polar orthorhombic (Pca21) ZrO<sub>2</sub> with Ge on 3.12% of the cation sites, stress-free, one SQS (Zr<sub>31</sub>GeO<sub>64</sub>), homogeneous switching, polar layers become spacers and spacers become polar by r2SCAN meta-GGA (remark: the same calculation in r2SCAN+rVV10 missed its lab check; real films switch at far lower fields) -> intrinsic coercive field from the maximum slope of the switching path, forward 8.3 MV/cm, backward intrinsic coercive field (maximum-slope estimate from the switching path) 8.1 MV/cm
the gas-phase reaction [SnBr4]2 → 2 SnBr4 by ωB97M(2)//PBE0-D3(BJ) (remark: the dimer is a loose pair) -> Δ<sub>diss</sub>H(298 K) 14.2 kJ/mol
gas-phase dissociative electron attachment e⁻ + GeMe3(OiPr) → GeMe2(OiPr)⁻ + CH3 by ωB97M-V//ωB97X-D3(BJ) (remark: not checked against measurements) -> thermodynamic threshold energy at 0 K 1.80 eV
monoclinic HfO<sub>2</sub>, Li interstitial defect, net magnetization 0 μB (q = +1), 1 μB (q = 0) by HISS (remark: one charge is never the lowest (negative U); such values missed their lab check) -> vertical excitation energy from the defect level to the CBM, initial charge state 0 1.49 eV